CS14 (R-3m), at 1 GPa
functional: HSE06+D3
calculated lowest direct bandgap: 3.604 eV
hole conductivity effective mass (directional harmonic mean): 2.357 m_e